Simulation summary

Compound & Symmetry & Case & Theory & Remark & Result \\
\hline
SnO$_{2}$ glass & - & one H2 molecule, energetically preferred site in one glass model, centered 2.32 Å from the nearest atom of the unperturbed network, closest approach H–O at 2.01 Å & r2SCAN on r2SCAN+rVV10 geometries & not checked against measurements; a learned potential made the glass; for the intact gas, which may also react with the glass & dissolution energy (referenced to the free gas, negative if favorable) 0.38 eV \\
RuTi & Pm$\bar{3}$m & iron incorporated on the titanium sublattice & RPBE on r2SCAN geometries & not checked against measurements & defect formation energy of dissolved Fe, chemical potentials fixed by bulk Fe and bulk Ti 1.72 eV \\
NbN (niobium mononitride) & P$\bar{6}$m2 & yttrium incorporated on the niobium sublattice, element-rich limits at μ$_{i}$ = μ$_{i}$(pure element) or where a vacancy formation energy reaches zero, other compounds neglected & RPBE on r2SCAN geometries & not checked against measurements & Y impurity formation energy in the Nb-rich limit, referenced to bulk Y 1.23 eV; Y impurity formation energy in the N-rich limit, referenced to bulk Y -0.67 eV \\
TaC & Fm-3m & Hf on Ta's site & optB86b-vdW on r2SCAN geometries & not checked against measurements & defect formation energy of dissolved Hf, chemical potentials fixed by bulk Hf and bulk Ta -0.92 eV \\
Ti$_{2}$CN & I4$_{1}$/amd & magnesium interstitial defect, ordered phase of the alloy & PBEsol on r2SCAN geometries & not checked against measurements & solution energy of Mg relative to bulk Mg 8.96 eV \\
Ru interstitial in a-CaMgSi$_{2}$O$_{6}$ & - & total charge +2, E$_{F}$ halfway between the band edges, sample mean over cells with the metal at each cell's lowest-energy site & DD-PBE0 on r2SCAN geometries & not checked against measurements; a learned potential made the glass & solution energy (atomic Ru reference) -3.46 eV \\
Pd$_{2}$Si (palladium silicide) & P$\bar{6}$2m & V_Si–Cl complex, most favorable of the nonequivalent Si sites, Cl in 9-fold Pd coordination, counting the cost of creating the vacancy, chemical potentials of Cl from gaseous Cl$_{2}$ and of Si from its elemental phase & PBEsol on rescaled r2SCAN geometries & not checked against measurements & solution energy E$_{sol}$ excluding zero-point energy 2.68 eV; solution energy including r2SCAN zero-point energy 2.70 eV \\
one extra Y atom in 7% F fluorosilicate glass (SiOF) & - & total charge +3, E$_{F}$ halfway between the band edges, sample mean over cells with the metal at each cell's lowest-energy site & r2SCAN+rVV10 on r2SCAN geometries & not checked against measurements; the glass is a bond-switching model & solution energy relative to bulk Y 0.65 eV; solution energy (atomic Y reference) -3.68 eV \\
RuO2 & P42/mnm & P trapped at a vacancy of O, P next to 3 O, host Ru displaced off the lattice sites, including the vacancy's formation, P taken from PH3 with release of H2, removed O referred to the pure element & r²SCAN & not checked against measurements; run without spin, though r2SCAN would give the crystal moments & solution energy E$_{sol}$ excluding zero-point energy 1.82 eV; dissolution energy including zero-point vibrational energy 1.68 eV \\
HfB$_{2}$ (hafnium diboride) & P6/mmm & beryllium incorporated on the boron sublattice & PBEsol on r2SCAN geometries & not checked against measurements; may not be converged with the cell's size & defect formation energy of dissolved Be, chemical potentials fixed by bulk Be and bulk B 0.84 eV \\
OsAl & Pm$\bar{3}$m & titanium incorporated on the osmium sublattice & optB86b-vdW on r2SCAN geometries & not checked against measurements & defect formation energy of dissolved Ti, chemical potentials fixed by bulk Ti and bulk Os -0.22 eV \\
NbSi$_{2}$ (niobium disilicide) & P6$_{2}$22 & palladium interstitial defect & RPBE on r2SCAN geometries & not checked against measurements & solution energy of Pd relative to bulk Pd 2.60 eV \\
W (tungsten) & Pm$\bar{3}$n & substitutional sodium impurity, lowest-energy inequivalent site & optB86b-vdW on r2SCAN geometries & not checked against measurements & solution energy of Na relative to bulk Na 4.17 eV \\
Ir interstitial in a-Si$_{2}$N$_{2}$O & - & total charge +1, E$_{F}$ halfway between the band edges, sample mean over cells with the metal at each cell's lowest-energy site & r²SCAN & not checked against measurements; a learned potential made the glass; the guest binds to a flaw of the glass in some cells & solution energy relative to bulk Ir 3.87 eV; solution energy (atomic Ir reference) -3.23 eV \\
HfN (hafnium mononitride) & Fm$\bar{3}$m & indium interstitial defect & PBEsol on r2SCAN geometries & not checked against measurements; it pushes an atom of N off its site & solution energy of In relative to bulk In 13.06 eV \\
Mg interstitial in a-SrTiO$_{3}$ & - & total charge +2, E$_{F}$ halfway between the band edges, sample mean over cells with the metal at each cell's lowest-energy site & PBEsol on r2SCAN geometries & not checked against measurements; a learned potential made the glass & solution energy relative to bulk Mg -3.07 eV; solution energy (atomic Mg reference) -4.79 eV \\